At the PW91 level, Pb₃Ag (Pm-3m) (remark: doubtful: it includes the strain energy of another functional's geometry) shows a ΔH_mix from the Fm-3m end members Pb and Ag of 86.85 meV/atom.